Computed values

(101) surface of α-cristobalite SiO2 with a single-silanol density of 4.9 nm⁻², adsorbed product of the step O-WCl4* + H2O → O-WCl3(OH)* + HCl (earlier: WCl5 binds at O-H and loses Cl as HCl), adsorbed at an areal density of 0.61/nm²
functional: r²SCAN on r²SCAN+rVV10 geometries
remark: the product may have lower forms
shift of the vacuum level by the adsorbate (relative to the adsorbate-free surface): 0.21 eV

bare monoclinic-phase HfO2 (-111) substrate, intact adsorbed BCl3, adsorbed at an areal density of 0.76/nm²
functional: r²SCAN on r²SCAN+rVV10 geometries
shift of the vacuum level by the adsorbate (relative to the adsorbate-free surface): 0.62 eV

Si(100)-(2×1) with the dangling bond of every dimer atom saturated by one Cl, reacted GaMe3 (split into C2H6ClGa (with Cl from the slab, with no bond to the surface) and CH3 (on Si)), adsorbed at an areal density of 0.85/nm²
functional: r²SCAN on r²SCAN+rVV10 geometries
remark: other products may be lower
shift of the vacuum level by the adsorbate (relative to the adsorbate-free surface): -0.25 eV

amorphous Al2O3 with 7.2 F per nm², intact adsorbed HCl, coverage 0.90 per nm²
functional: r²SCAN on r²SCAN+rVV10 geometries
remark: one small patch, and a learned potential made the glass; the surface is metastable, as it has a lower form; a bond of the surface opens
shift of the vacuum level by the adsorbate (relative to the adsorbate-free surface): -0.01 eV

β-Si3N4(0001) with 6.0 NH2 and 6.0 NH per nm², intact adsorbed TiF4, coverage 0.67 per nm²
functional: r²SCAN on r²SCAN+rVV10 geometries
shift of the vacuum level by the adsorbate (relative to the adsorbate-free surface): 1.01 eV

clean amorphous InGaZnO4 surface, reacted SiH3(NMe2) (split into C2H8NSi (on O and Zn) and H (on Ga)), adsorbed at an areal density of 0.86/nm²
functional: r²SCAN on r²SCAN+rVV10 geometries
remark: one small patch, and a learned potential made the glass; other products may be lower
shift of the vacuum level by the adsorbate (relative to the adsorbate-free surface): -0.87 eV

bare monoclinic-phase ZrO2 (-111) substrate, intact adsorbed EtSH, adsorbed at an areal density of 0.75/nm²
functional: r²SCAN on r²SCAN+rVV10 geometries
shift of the vacuum level by the adsorbate (relative to the adsorbate-free surface): -0.31 eV

pristine InP(110), reacted GaMe3 (split into C2H6Ga (on P) and CH3 (on In)), adsorbed at an areal density of 0.68/nm²
functional: r²SCAN on r²SCAN+rVV10 geometries
remark: other products may be lower
shift of the vacuum level by the adsorbate (relative to the adsorbate-free surface): -0.35 eV

pristine AlN(10-10), reacted SiCl4 (split into Cl3Si (on Al and N) and Cl (on Al)), adsorbed at an areal density of 1.08/nm²
functional: r²SCAN on r²SCAN+rVV10 geometries
remark: other products may be lower
shift of the vacuum level by the adsorbate (relative to the adsorbate-free surface): 0.46 eV

pristine MgO(100), reacted acetylacetone (enol) (split into C5H7O2 (on Mg) and H (on O)), adsorbed at an areal density of 0.71/nm²
functional: r²SCAN on r²SCAN+rVV10 geometries
remark: other products may be lower
shift of the vacuum level by the adsorbate (relative to the adsorbate-free surface): 0.10 eV

hydroxyl-terminated bixbyite In2O3(111) with 3.4 bridging OH groups per square nanometer, adsorbed product of the step O-H* + Hf(NMe2)4 → O-Hf(NMe2)3* + HNMe2, adsorbed at an areal density of 0.56/nm²
functional: r²SCAN on r²SCAN+rVV10 geometries
remark: the product may have lower forms
shift of the vacuum level by the adsorbate (relative to the adsorbate-free surface): 0.35 eV

H:Si0.5Ge0.5(100)-(2×1) with both atoms of every dimer singly H-terminated, intact adsorbed 1,3-dimethylimidazol-2-ylidene, adsorbed at an areal density of 0.82/nm²
functional: r²SCAN on r²SCAN+rVV10 geometries
remark: one random arrangement of the alloy; at best metastable, as a reacted form is lower; a bond of the surface opens
shift of the vacuum level by the adsorbate (relative to the adsorbate-free surface): -1.66 eV